Simulation summary

At the r2SCAN level, Nb₃Ru₄Cu intermetallic [I4/mmm, no. 139] shows a C11 of 401 GPa, a C12 of 163 GPa, a C13 of 176 GPa, a C33 of 375 GPa, a C44 of 105 GPa and a C66 of 91.0 GPa.
At the r2SCAN+rVV10 level, BiMnSe₂Br [Pnma, no. 62] shows a C11 of 65.9 GPa, a C12 of 30.0 GPa, a C13 of 25.6 GPa, a C22 of 82.7 GPa, a C23 of 28.0 GPa and a C33 of 57.2 GPa.
At the r2SCAN+rVV10 level, BiSbSe₃ [Pnma, no. 62] shows a C44 of 5.9 GPa, a C55 of 8.3 GPa and a C66 of 20.2 GPa.
At the r2SCAN level, TiTa₆C₃S₆ [C2/m, no. 12] shows a C44 of 81.1 GPa, a C55 of 81.2 GPa, a C66 of 108 GPa, a C15 of 7.6 GPa, a C25 of -6.4 GPa and a C35 of 0.9 GPa.
At the r2SCAN level, ScPd₄CuGa₂ intermetallic [P4/mmm, no. 123] shows a C11 of 230 GPa, a C12 of 88.0 GPa, a C13 of 146 GPa, a C33 of 174 GPa, a C44 of 63.9 GPa and a C66 of 6.9 GPa.
At the r2SCAN level, Cr2VS4 [Cm] shows a C44 of 67.8 GPa, a C55 of 57.5 GPa, a C66 of 57.0 GPa, a C15 of -11.8 GPa, a C25 of 9.2 GPa and a C35 of 19.8 GPa.
At the r2SCAN level, SrIrGa₄ intermetallic [Pmma, no. 51] shows a C11 of 123 GPa, a C12 of 68.4 GPa, a C13 of 38.2 GPa, a C22 of 134 GPa, a C23 of 47.1 GPa and a C33 of 101 GPa.
At the r2SCAN level, Ca₃NbO₆ (calcium niobium oxide) [P2₁/c, no. 14] shows a C46 of -1.5 GPa.
According to r2SCAN+U, BaYCr₂O₈ (barium yttrium chromium oxide) [C2, no. 5] has a C11 of 72.4 GPa, a C12 of 43.4 GPa, a C13 of 34.7 GPa, a C22 of 80.5 GPa, a C23 of 35.7 GPa and a C33 of 106 GPa.
At the r2SCAN+rVV10 level, Sr₅Bi₂Sb₂ (strontium bismuth antimonide) [Cmce, no. 64] shows a C44 of 15.9 GPa, a C55 of 24.6 GPa and a C66 of 9.3 GPa.
According to r2SCAN+rVV10, C₁₁H₁₆N₂O₆Zn [P1, no. 1] has a C45 of 6.9 GPa, a C46 of 3.4 GPa and a C56 of 2.2 GPa.
At the r2SCAN level, Ag₈OF₆ [R3̄, no. 148] shows a C15 of -1.1 GPa.
According to r2SCAN, YZr₁₁ intermetallic [P6/mmm, no. 191] has a C11 of 124 GPa, a C12 of 76.3 GPa, a C13 of 47.6 GPa, a C33 of 155 GPa and a C44 of 37.1 GPa.
According to r2SCAN, KGaSi (potassium gallium silicide) [P6̄m2, no. 187] has a C11 of 123 GPa, a C12 of 29.1 GPa, a C13 of 4.3 GPa, a C33 of 50.5 GPa and a C44 of 13.8 GPa.
According to r2SCAN, GdCoSi₂ (gadolinium cobalt silicide) [Cmcm, no. 63] has a C44 of 82.1 GPa, a C55 of 52.6 GPa and a C66 of 74.8 GPa.
At the r2SCAN+rVV10 level, Ag2MnGaSe4 [I-4] shows a C16 of -0.4 GPa.
At the r2SCAN level, Ca₃Ni₆Si₂ (calcium nickel silicide) [Im3̄m, no. 229] shows a C11 of 167 GPa, a C12 of 74.8 GPa and a C44 of 70.8 GPa.
According to r2SCAN, CaMg₅In₆ intermetallic [Immm, no. 71] has a C11 of 76.6 GPa, a C12 of 34.9 GPa, a C13 of 24.6 GPa, a C22 of 66.6 GPa, a C23 of 34.9 GPa and a C33 of 68.9 GPa.
At the r2SCAN level, In3GaSn2 [Cmmm] shows a C11 of 62.2 GPa, a C12 of 35.2 GPa, a C13 of 48.4 GPa, a C22 of 50.7 GPa, a C23 of 31.0 GPa and a C33 of 57.7 GPa.
According to r2SCAN+rVV10, LaSc5Sb6 [C2/m] has a C46 of 19.8 GPa.
According to r2SCAN, Y₂ScPt₄Ga₃ intermetallic [P4̄m2, no. 115] has a C11 of 151 GPa, a C12 of 128 GPa, a C13 of 111 GPa, a C33 of 209 GPa, a C44 of 24.9 GPa and a C66 of 70.6 GPa.
According to r2SCAN, Y6Ir5Ag [Immm] has a C44 of 50.4 GPa, a C55 of 33.5 GPa and a C66 of 49.9 GPa.
At the r2SCAN level, Zn₂SnGeN₄ [I4̄, no. 82] shows a C11 of 229 GPa, a C12 of 132 GPa, a C13 of 138 GPa, a C33 of 238 GPa, a C44 of 122 GPa and a C66 of 117 GPa.
According to r2SCAN+U, NiGeAsO₆ [P3̄1c, no. 163] has a C11 of 367 GPa, a C12 of 159 GPa, a C13 of 93.5 GPa, a C33 of 226 GPa, a C44 of 49.6 GPa and a C15 of -18.6 GPa.